AlB15Se16 [Cm] / r2SCAN / electronic permittivity by r2SCAN 6.74
wurtz-stannite Cu2S4SiZn / r2SCAN+rVV10 / formation energy -0.68 eV/atom